Simulation summary

formula  symmetry  case  theory  remark  result
amorphous Ga-Zn oxide (Ga:Zn = 1:5)  -  O atom (of a hydroxyl; neighbours Zn at 2.06 Å (which has 4 O), Zn at 2.14 Å (5 O), Ga at 2.15 Å (5 O); H at 0.970 Å; 0.97 Å from the defect) at interstitial H (charge +1; as a hydroxyl; nearest metals Zn at 2.5 Å, Zn at 2.5 Å, Ga at 2.7 Å, Zn at 2.9 Å and Zn at 3.3 Å)  r²SCAN ΔSCF  a learned potential made the glass; without the cell's charged background, about 0.2 eV higher per unit of positive charge  EB(O 1s) − ⟨EB(O 1s, defect-free film)⟩ 2.24 eV
amorphous HfO₂ film on amorphous SiO₂  -  O atom (bonded to 1 Si at 1.59 Å and 1 Hf at 2.08 Å with an angle of 131°; 2.5 Å from the defect's centre; 0.5 Å into the amorphous SiO2 from the interface) at interstitial H (charge -1; 0.4 Å into the amorphous SiO2 from the interface) in a stack  HSE06 ΔSCF  atoms' shifts narrowly missed their lab check; one small model of the interface; includes a wider rearrangement of the stack; includes this model's interface dipole  ΔBE(O 1s) vs. the interior mean of defect-free amorphous HfO₂ -0.05 eV
monoclinic Ga₂O₃  -  Ir_Ga defect, charge 0, on the Ga site with 6 O at 1.94 to 2.07 Å, atom: O with 3 Ga at 1.88 to 2.06 Å and 1 Ir at 2.08 Å, 2.1 Å from the defect  PBEsol ΔSCF on r²SCAN geometries  such values missed their lab check  O 1s BE shift referenced to the same crystallographic site in the pristine host 0.31 eV; O 1s XPS chemical shift vs. the mean of all oxygen sites in the defect-free crystal 0.42 eV
amorphous In-Zn-O with In:Zn = 1:3  -  O atom (of a hydroxyl; neighbours Zn at 2.03 Å (which has 5 O), In at 2.23 Å (5 O); H at 0.977 Å; 0.98 Å from the defect) at two interstitial H from a split H2 (charge 0; as one H on metal and a hydroxyl; the metals nearest to either H are Zn at 1.6 Å, Zn at 1.7 Å, Zn at 2.5 Å, Zn at 2.5 Å and In at 2.7 Å)  LAK ΔSCF on r²SCAN geometries  a learned potential made the glass; includes a lasting rearrangement of the glass  EB(O 1s) − ⟨EB(O 1s, defect-free film)⟩ 1.23 eV
hexagonal La₂O₃ with a bare (0001) surface  -  O atom (bonded to C, and to 2 La of the surface) of intact adsorbed acetic acid, coverage 0.83 per nm²  r²SCAN ΔSCF on r²SCAN+rVV10 geometries  not checked against measurements; at best metastable, as a reacted form is lower; a little less sure, as it converged slowly  O 1s binding energy minus that of O bonded to C in gaseous AcOH -3.29 eV; O 1s core-level shift minus its initial-state part, relative to O bonded to C in gas-phase AcOH -2.13 eV
amorphous Hf₀.₅Zr₀.₅O₂ film on amorphous SiO₂  -  O atom (bonded to 3 Zr at 2.02 to 2.12 Å; 2.8 Å from the defect's centre; 5.6 Å into the amorphous Hf0.5Zr0.5O2 from the interface) at interstitial H (charge -1; 3.0 Å into the amorphous Hf0.5Zr0.5O2 from the interface) in a stack  HSE06 ΔSCF  atoms' shifts narrowly missed their lab check; one small model of the interface  ΔBE(O 1s) vs. the interior mean of defect-free amorphous Hf₀.₅Zr₀.₅O₂ -0.59 eV
nitrided 4H-SiC/SiO₂ stack with (0001) and (000-1) interfaces  -  O atom (bonded to 3 Si at 1.72 to 1.83 Å; 4.4 Å from the defect's centre; 3.5 Å into the amorphous SiO2 from the interface at the C face (000-1) of 4H-SiC) at an O vacancy (charge +2; 4.3 Å into the amorphous SiO2 from the interface at the C face (000-1) of 4H-SiC) in a stack  r²SCAN ΔSCF on HSE06 geometries  atoms' shifts narrowly missed their lab check; one small model of the interface; atoms move off their sites  ΔBE(O 1s) vs. the interior mean of defect-free amorphous SiO₂ 3.24 eV
(0001) surface of β-Si₃N₄ with NH₂ and NH coverages of 6.0 and 6.0 nm⁻²  -  O atom (in a molecule with no bond to the surface; bonded to H and C; accepting an H bond from N, donating an H bond to N) of intact adsorbed tBuCOOH, coverage 0.67 per nm²  r²SCAN ΔSCF on r²SCAN+rVV10 geometries  not checked against measurements  core-level O 1s binding-energy shift (relative to O bonded to H and C in gaseous tBuCOOH) -3.20 eV; initial-state part of the O 1s shift (relative to O bonded to H and C in gaseous tBuCOOH) -1.62 eV; final-state (screening) part of the O 1s shift (relative to O bonded to H and C in gaseous tBuCOOH) -1.58 eV
amorphous HfO₂ film on a monolayer of WS₂  -  O atom (bonded to 2 Hf at 1.97 to 1.98 Å with an angle of 102°; 0.0 Å from the defect's centre; 1.2 Å into the amorphous HfO2 from the interface) at an O dangling bond (backed by two Hf) (charge -1; 1.2 Å into the amorphous HfO2 from the interface) in a stack  PBEsol ΔSCF on HSE06+D3(BJ) geometries  atoms' shifts narrowly missed their lab check; one small model of the interface  ΔBE(O 1s) vs. the interior mean of defect-free amorphous HfO₂ -1.50 eV; initial-state O 1s CLS vs. the mean line of the defect-free a-HfO₂ interior -1.26 eV; final-state contribution to the O 1s core-level shift relative to the mean line inside defect-free amorphous HfO₂ -0.24 eV
amorphous oxide with a metal composition of In:Ga:Zn = 2:3:1  -  O atom (neighbours Ga at 1.85 Å (which has 4 O), In at 2.09 Å (5 O), In at 2.14 Å (4 O); 2.57 Å from the defect) at an O vacancy (charge +2; the missing O was bonded to 3 In; nearest metals In at 2.2 Å, In at 2.4 Å, In at 2.7 Å, Ga at 2.8 Å and Zn at 3.3 Å)  LAK ΔSCF on r²SCAN geometries  not checked against measurements; a learned potential made the glass; without the cell's charged background, about 0.2 eV higher per unit of positive charge  EB(O 1s) − ⟨EB(O 1s, defect-free film)⟩ 0.38 eV
monoclinic HfO₂(010) sandwiched between TiN(001) electrodes  -  O atom (bonded to 1 Al at 1.77 Å, 1 Hf at 1.99 Å and 1 Ti at 2.04 Å; bonded to the added Al; 2.0 Å into the monoclinic HfO2(010) from the electrode's outer plane) at Al on Hf's site (3.3 Å into the monoclinic HfO2(010) from the electrode's outer plane) in a stack  LAK ΔSCF on r²SCAN geometries  atoms' shifts narrowly missed their lab check; one small model of the interface; the stack has a lower, rebuilt form; the shift's zero is unsure by a few tenths of an eV  O 1s binding energy minus its mean over atoms 3 to 5.5 Å from the metal in monoclinic HfO₂(010) without the defect -0.57 eV
amorphous oxide with a metal composition of In:Ga:Zn = 4:1:1  -  O atom (neighbours In at 2.10 Å (which has 6 O), In at 2.13 Å (6 O), In at 2.18 Å (5 O), In at 2.39 Å (4 O); 3.07 Å from the defect) at an O vacancy (charge 0; the missing O was bonded to 4 In; nearest metals In at 1.9 Å, In at 2.2 Å, In at 2.3 Å, In at 2.7 Å and In at 3.9 Å)  HSE06 ΔSCF on r²SCAN geometries  not checked against measurements; a learned potential made the glass  EB(O 1s) − ⟨EB(O 1s, defect-free film)⟩ -0.51 eV
amorphous HfO₂ film on amorphous In₂O₃  -  O atom (bonded to 4 Hf at 2.05 to 2.64 Å; 3.0 Å from the defect's centre; 5.6 Å into the amorphous HfO2 from the other interface) at an O vacancy with added F (charge +1; 5.5 Å into the amorphous HfO2 from the interface) in a stack  HSE06 ΔSCF  atoms' shifts narrowly missed their lab check; one small model of the interface; includes this model's interface dipole  ΔBE(O 1s) vs. the interior mean of defect-free amorphous In₂O₃ 0.20 eV
bare monoclinic HfO2(-111)  -  O atom (bonded to C and Al, and to Hf of the surface) of intact adsorbed AlMe2(OiPr), coverage 0.76 per nm²  PBEsol ΔSCF on r²SCAN+rVV10 geometries  not checked against measurements  BE(O 1s) − BE(O 1s of O bonded to C and Al in AlMe2(OiPr) gas) 0.11 eV
alpha-Al2O3  R-3c  Zn on Al's site next to Zr on Al's site, charge 0, atom: O with 2 Al at 1.84 Å, 1 Zr at 2.07 Å and 1 Zn at 2.30 Å, 2.1 Å from the defect  PBEsol ΔSCF on r²SCAN geometries  such values missed their lab check  EB(O 1s) − EB(O 1s, perfect crystal) -0.47 eV
orthorhombic Hf0.5Zr0.5O2 between TiN(111) electrodes with 5.6 more O per nm²  -  O atom (bonded to 1 Ti at 1.91 Å and 2 Zr at 2.01 to 2.13 Å; 2.5 Å from the defect's centre; 1.9 Å into the orthorhombic Hf0.5Zr0.5O2 from the electrode's outer plane that the polarization points away from) at interstitial O (1.5 Å into the orthorhombic Hf0.5Zr0.5O2 from the electrode's outer plane that the polarization points away from) in a stack  r²SCAN ΔSCF  atoms' shifts narrowly missed their lab check; one small model of the interface; the oxide has a head-to-head domain wall; includes a wider rearrangement of the stack; atoms move off their sites; the shift's zero is unsure by a few tenths of an eV  chemical shift of the O 1s line relative to its mean in defect-free orthorhombic Hf₀.₅Zr₀.₅O₂ 3 to 5.5 Å from the metal -1.61 eV
amorphous oxide with a metal composition of In:Ga:Zn = 3:2:1  -  O atom (neighbours Ga at 1.81 Å (which has 4 O), Ga at 1.86 Å (5 O), In at 2.35 Å (6 O); 2.6 Å from the defect) at interstitial H (charge -1; as H on metal; nearest metals In at 1.8 Å, In at 1.9 Å, In at 2.7 Å, In at 3.0 Å and Zn at 3.2 Å)  r²SCAN ΔSCF  not checked against measurements; a learned potential made the glass; usually not the lowest form at this charge; without the cell's charged background, about 0.2 eV higher per unit of positive charge  EB(O 1s) − ⟨EB(O 1s, defect-free film)⟩ -0.03 eV
(101) face of alpha-cristobalite SiO₂ carrying 4.9 hydroxyls per square nanometre as single silanols  -  O atom (in H3O2Si; bonded to O and Si) of the adsorbed product of the step O-SiH3* + H2O2 → O-SiH2(OOH)* + H2 (earlier: SiH3(NiPr2) binds at O-H and loses NiPr2 as HNiPr2), coverage 0.61 per nm²  PBEsol ΔSCF on r²SCAN+rVV10 geometries  not checked against measurements; the product may have lower forms; less sure, as electrons probably drifted into a level that the hole pulls down  O 1s core-level shift with respect to O bound to H and another O in gaseous H₂O₂ -1.76 eV
amorphous SiO₂ film on amorphous InGaZnO₄  -  O atom (bonded to 2 O at 1.40 to 1.41 Å with an angle of 107°; bonded to the added O; 6.2 Å into the amorphous InGaZnO4 from the other interface) at interstitial O (charge +2; 6.2 Å into the amorphous InGaZnO4 from the interface) in a stack  PBEsol ΔSCF on HSE06 geometries  atoms' shifts narrowly missed their lab check; one small model of the interface; includes a wider rearrangement of the stack; an unsure alignment; atoms move off their sites  ΔBE(O 1s) vs. the interior mean of defect-free amorphous InGaZnO₄ 4.70 eV; initial-state O 1s CLS vs. the mean line of the defect-free a-InGaZnO₄ interior 4.22 eV; final-state contribution to the O 1s core-level shift relative to the mean line inside defect-free amorphous InGaZnO₄ 0.48 eV
(001) silicon with HfO₂ over an interlayer of SiO₂  -  O atom (bonded to 3 Hf at 1.98 to 2.20 Å; 2.8 Å from the defect's centre; 4.6 Å into the amorphous HfO2 from the SiO2/HfO2 interface nearest the channel's upper face) at an O vacancy (charge 0; 3.5 Å into the amorphous HfO2 from the SiO2/HfO2 interface nearest the channel's upper face) in a stack  r²SCAN ΔSCF on HSE06 geometries  atoms' shifts narrowly missed their lab check; one small model of the interface  change in the same atom's O 1s binding energy on introducing the defect -0.08 eV
amorphous In-Zn-O with In:Zn = 1:1  -  random atom, defect-free  r²SCAN ΔSCF  not checked against measurements; a learned potential made the glass  ΔEB(O 1s) averaged over the 13 sites with a first coordination shell of 3 In and 1 Zn, measured from the mean O value in the film without defects -0.05 eV; site-averaged O 1s CLS in 4-fold indium coordination (6 sites, site BE minus mean O BE in the defect-free film) -0.11 eV; ΔEB(O 1s) averaged over the 8 sites with a first coordination shell of 1 In and 3 Zn, measured from the mean O value in the film without defects -0.02 eV; mean Zn 2p binding energy of 14 sites minus that of all Zn atoms in the defect-free film 0.04 eV; Zn 2p chemical shift with respect to the average Zn 2p binding energy in the defect-free film, lowest of 14 sites -0.31 eV; shift in Zn 2p core-electron binding energy (ΔCEBE) from the Zn average of the film without defects, maximum of 14 sites 0.42 eV
amorphous ZrO₂ film on amorphous Al₂O₃  -  O atom (bonded to 4 Al at 1.75 to 2.22 Å; 3.0 Å from the defect's centre; 2.2 Å into the amorphous Al2O3 from the interface) at an O vacancy (charge +2; 3.0 Å into the amorphous Al2O3 from the interface) in a stack  PBEsol ΔSCF on HSE06 geometries  atoms' shifts narrowly missed their lab check; one small model of the interface; includes a wider rearrangement of the stack  change in the same atom's O 1s binding energy on introducing the defect 0.85 eV; O 1s core-level shift in the initial-state approximation, with respect to the same atom in the absence of the defect 0.92 eV; final-state contribution to the O 1s core-level shift relative to the same atom without the defect -0.07 eV
nitrided SiO2 on Si(001)  -  O atom (bonded to 2 Si at 1.59 to 1.71 Å with an angle of 144°; 3.0 Å from the defect's centre; 1.6 Å into the amorphous SiO2 from the interface) at a regular Si-Si bond with added N (charge -1; 1.0 Å into the Si from the interface) in a stack  HSE06 ΔSCF  atoms' shifts narrowly missed their lab check; one small model of the interface  ΔBE(O 1s) vs. the interior mean of defect-free amorphous SiO₂ -1.84 eV
amorphous In-Ga-O with In:Ga = 1:1  -  O atom (neighbours Ga at 1.82 Å (which has 4 O), Ga at 1.86 Å (5 O), In at 2.09 Å (5 O)), defect-free, quenched sample 6  HSE06 ΔSCF on r²SCAN geometries  not checked against measurements; a learned potential made the glass  EB(O 1s) − ⟨EB(O 1s, defect-free film)⟩ 0.45 eV